## aqueous cleavage of the Si-O bond of Si(OSi(OH)3)F2-OSi(OH)3 (a cluster model of SiO2) by acid hydrolysis with H3O⁺, microsolvated by 3 extra waters, 1 mol/L etchant, associative route
ωB97M-V/SMD//B3LYP-D4 results
remark: this method missed its lab check; probably too high, as the hydronium must stay beside the bond
effective activation Gibbs energy at 25 °C (maximum rise above the lowest preceding minimum, reactants included): 77.9 kJ mol⁻¹
base-10 logarithm of the per-bond Eyring rate in s⁻¹ at 25 °C and an etchant concentration of 1 mol L⁻¹: -0.9
per-bond log_10(k_TST/L mol⁻¹ s⁻¹) at 25 °C in the dilute limit: -0.9

## single WS2 sheet placed on a single polar sheet of CuInP2S6, 2×2 on 1×1 unit cells, mismatch taken up by the polar layer, its dipole directed away from WS2, which is on the side opposite the Cu atoms
rev-vdW-DF2 results
remark: not checked against measurements; this method probably binds layers somewhat too strongly
interlayer binding energy: 16.47 meV/Å^2

## Ir(111) surface with a (2×2) overlayer of O in fcc hollows at 0.25 ML coverage, band of the C-C stretch of CH bonded to two C and Ru (mixed with the bend of CH bonded to two C and Ru; the 2nd highest in wavenumber of 4 such; 5 modes per cell) at the reacting site after the step Ru(EtCp)2 → C14H17Ru* + H* (Ru(EtCp)2 dissociates at a C-H bond of an ethyl's CH3), 1.0 nm² surface cell
r²SCAN+rVV10 results
remark: such values missed their lab check in r2SCAN+rVV10; the product may have lower forms
intensity-weighted harmonic frequency ΣI_iω_i/ΣI_i: 1401 cm^-1
harmonic wavenumber after deuteration (H → D): 1325 cm^-1

## amorphous 3:2:1 indium-gallium-zinc oxide, O atom (bonded to 2 In and 1 Ga; 3.87 Å from the defect) at an O vacancy (charge 0; the missing O was bonded to 1 In and 2 Ga; nearest metals Ga at 1.5 Å, In at 1.9 Å, Ga at 2.2 Å, Ga at 3.4 Å and Ga at 3.5 Å)
LAK on r²SCAN geometries results
remark: such values missed their lab check; a learned potential made the glass
oxygen-17 quadrupolar coupling C_Q: 3.41 MHz

## a 5-atom Nb cluster on Pt(111), unreacted with the surface
r²SCAN+rVV10 results
remark: this method missed its lab check; the program warned about an electronic state
energy of the heaped or upright form relative to the flat-lying form: 1.07 eV

## TiO2 rutile with mixed substitutional and interstitial Zn doping (1 Ti-site Zn and 1 Zn_i per 8 f.u.), configuration: lowest energy found, geometry: stress-free, space group: P1, axes: ideal rutile with a ≤ b, single domain, 0 K, fixed strain
PBEsol results
remark: the same calculation in r2SCAN+rVV10 missed its lab check; functionals give different forms of the rutile cell; functionals disagree over twofold along one direction; functionals disagree on whether it's polar; the cell is polar, so this may be a frozen ferroelectric's response; undoped rutile TiO2 comes out much too soft
min. principal dielectric constant (static): 14.1
intermediate principal static dielectric constant: 49.4
maximum static dielectric eigenvalue ε_max: 60.1

## In on Si's site near the interface of amorphous SiO2 on amorphous InGaZnO4, 0.9 Å into the amorphous SiO2 from interface 2, at a site bonded to 4 O, Fermi level at the VBM of amorphous InGaZnO4, against tetragonal In and Si
HSE06 results
remark: one site in one model; includes a wider rearrangement of the stack; a hybrid's energy for a metal is a doubtful reference; not checked against measurements
formation energy of the defect with charge q = 0: 5.91 eV
formation energy of the defect with charge q = -1: 6.71 eV

## GaSb (F-43m) with Ge replacing 3.12% of the Ga atoms (5.5×10²⁰ cm⁻³), ordered doping with neutral centers, lattice parameters constrained to undoped r2SCAN+rVV10 values, excluding spin-orbit coupling
TASK on r²SCAN geometries results
remark: the same calculation in HSE06 missed its lab check
increase in the optical gap ΔEg,opt (undoped host, rigid bands, equal electron density): 0.606 eV
optical mass m_opt of the unperturbed host bands filled to the same electron concentration: 0.176 m₀
unscreened plasma energy of the undoped host in the rigid-band approximation at the same electron concentration: 2.08 eV

## GaAs(100)-(2×2), ending in As dimers with one H each, recoil ejection of H from the surface, H recoil perpendicular to and away from the surface, outermost site, 1 H–As surface bond, cell area 1.28 nm², 0 K
r²SCAN molecular dynamics results
remark: not checked against measurements; from the kinematics of one elastic head-on hit from behind, so not a sputtering threshold
minimum He ion energy needed to transfer the threshold recoil energy: 4.92 eV
minimum Ne ion energy needed to transfer the threshold recoil energy: 17.5 eV
minimum Ar ion energy needed to transfer the threshold recoil energy: 33.0 eV
minimum Kr ion energy needed to transfer the threshold recoil energy: 67.4 eV
minimum Xe ion energy needed to transfer the threshold recoil energy: 105 eV
incident e⁻ energy at the onset of ejection by direct momentum transfer: 1.45 keV

## a free-standing (100) film of 6 cation layers cut from cubic (Fm-3m) HfO2, with 2 H2O taken up on each face per 25 Å² cell
PBEsol on r²SCAN+rVV10 geometries results
remark: not checked against measurements
energy of the parent bulk crystal relative to the bulk monoclinic (P21/c) phase: 203.4 meV per cation

## bilayer of ZrSSe (Se-Zr-S from the bottom) on GaSe sliding from AbbA BcA to AbbA CaB stacking, bottom-up stacking notation, uppercase anions, strained into a commensurate 1×1 cell
optB86b-vdW results
remark: not checked against measurements; sensitive to the choice of valence shells
interlayer binding energy (in AbbA BcA stacking): 20.69 meV/Å²
ΔE_slide from AbbA BcA stacking: 21.53 meV per unit cell
sliding barrier per area (out of AbbA BcA stacking): 1.776 meV/Å²
sliding barrier starting from the AbbA CaB stacking configuration: 7.90 meV per unit cell
peak interlayer shear stress (out of AbbA BcA stacking): 363 MPa

## Ni/β-Mo2N(001) (single adatom, clean surface)
rev-vdW-DF2 results
remark: the same calculation in r2SCAN+rVV10 missed its lab check on barriers
minimum activation energy for surface diffusion by hopping: 0.942 eV
second-lowest directional hopping barrier for surface diffusion: 0.955 eV

## orthorhombic palladium silicide PdSi in Pnma, No. 62
PBEsol + non-self-consistent spin-orbit coupling on rescaled r²SCAN geometries results
remark: not checked against measurements
bulk ballistic conductance per unit area along [100] at room temperature: 0.601 ×10¹⁵ S/m²

## α-Al2O3 in R-3c, Y on Al's site next to Zn on Al's site, charge +2, spin 3/2, about C1 symmetry, nucleus: Al with 6 O at 1.83 to 2.00 Å, 1.91 Å from the atom with the most spin
HSE06 results
remark: the ground state is unsure
e²qQ/h of ²⁷Al: -3.16 MHz
EFG asymmetry parameter η: 0.20
atomic spin population (Voronoi partitioning): -0.008 electrons
s-projected spin magnetization within the atom's PAW sphere: -0.003 electrons
atomic p spin population ρp (PAW sphere): -0.005 electrons
Nd↑ − Nd↓ in the atom's PAW sphere: -0.001 electrons

## the aqueous equilibrium [Au(C2H3N3)(H2O)]⁺ + C2H3N3 ⇌ [Au(C2H3N3)2]⁺ + H2O, ligand, in any protonation state: 1,2,4-triazole
ωB97M-V/C-PCM//B3LYP-D4 with no outer waters results
remark: the same calculation in ωB97M-V/SMD missed its lab check
base-10 logarithm of the binding constant K at 25 °C: 9.9

## Pd(111) slab, initially bare, with Br surface coverage of 5.1 atoms per square nanometre, removal of one surface atom as Pd(g), 0.79 nm² supercell
r²SCAN+rVV10 results
remark: not checked against measurements; an upper bound; its electronic state is in doubt; r2SCAN+rVV10's magnetism here may be an artefact
energy required for removal at the least strongly held site found, any ligands being taken from the surface: 5.19 eV

## clean Ge(001)-2×1, reaction In (adatom) + Ge (top layer) → In (top layer) + Ge (adatom) (an adatom's exchange into the top layer), 2.56 nm² cell
rev-vdW-DF2//r²SCAN+rVV10 results
remark: not checked against measurements
reaction energy, E(products) − E(reactants): 0.46 eV

## elementary step cyclo[CH(O)CHCHCHCH]* → cyclo[CCHCH(O)CHCH]* + H* on the Rh(100) surface
harmonic transition-state theory on r²SCAN+rVV10//rev-vdW-DF2 results
remark: the same calculation in rev-vdW-DF2 missed its lab check on barriers
log10 of the rate constant of the forward reaction in s⁻¹ at 200 °C: 5.4
log10 of the rate constant of the forward reaction in s⁻¹ at 300 °C: 6.8
log10 of the rate constant of the forward reaction in s⁻¹ at 400 °C: 7.8
log10 of the backward rate constant in site⁻¹ s⁻¹ at 300 °C and unit coverages: 8.6

## a free-standing (010) film of 6 cation layers cut from polar orthorhombic (Pca21) HfO2, polar axis c, 2×1 cell, bare, doped with 1 Ti for Hf per 53 Å² cell, dopants in the outermost cation layer at the face with the higher vacuum level before doping
r²SCAN+rVV10 results
remark: not checked against measurements
E_sol (from rutile TiO2, releasing m-HfO2): -0.663 eV per Ti
doping-induced change in the work function difference between faces (initially higher vacuum-level face minus initially lower): -0.20 eV

## Mg-Zr co-doped wurtzite AlN with 8.33% Mg and 8.33% Zr on the cation sites, (0001) growth plane, -2% biaxial strain, disorder represented by a single quasi-random Al40Mg4Zr4N48 supercell
r²SCAN+rVV10 results
remark: the same calculation in HSE06 missed its lab check
calculated bandgap energy (counting any defect levels): 3.01 eV

## amorphous 1:4:1 indium-gallium-zinc oxide, O atom (bonded to 2 In and 1 Zn; to 2 In, 1 Ga and 1 Zn without the defect; 2.87 Å from the defect) at an O vacancy (charge +2; the missing O was bonded to 2 Ga and 2 Zn; nearest metals Ga at 2.0 Å, Zn at 2.4 Å, Ga at 2.8 Å, Zn at 2.9 Å and Zn at 3.3 Å)
LAK on r²SCAN geometries results
remark: such values missed their lab check; a learned potential made the glass
oxygen-17 quadrupolar coupling C_Q: -2.03 MHz

## transition state of the gas-phase oxidative addition Ru(acac)2(CO) + HI → RuH(acac)2I(CO), singlet path, step 1 of 2; acac: acetylacetonate
ωB97X-D3(BJ) results
length of the I–H bond that is cleaved in the reaction: 1.64 Å
iodine-hydrogen bond order from Mayer analysis for the bond that the reaction breaks: 0.83
d(Ru–I) for the bond formed by the reaction: 2.82 Å
MBO(Ru–I) for the bond formed during the reaction: 0.52
d(Ru–H) for the bond formed by the reaction: 2.21 Å
MBO(Ru–H) for the bond formed during the reaction: 0.09

## AlN in F-43m, (110) surface, 18.5 Å slab, relaxed in the 1×1 cell, cut between atomic planes 1.54 Å apart, with Al and N outermost on both sides, for the Al atom 1.48 Å below the outermost atom
r²SCAN results
z − z_bulk (z along the outward surface normal): 0.05 Å
lateral atomic relaxation from the bulk-truncated position: 0.01 Å
Bader charge: 2.40 e
closest Al-N contact: 1.863 Å

## clean Si(100)-p(2×2) buckled-dimer surface after addition of 6.8 HBr per nm², recoil ejection of H from the surface, single recoil event of 4.032 eV, H knocked outward at 0° to the surface normal, starting 1.61 Å below the highest atom, 1 H-Si bond to the substrate, 1.18 nm² supercell at 0 K
r²SCAN molecular dynamics results
kinetic energy of H along the surface normal at t = 31.17 fs: 0.22 eV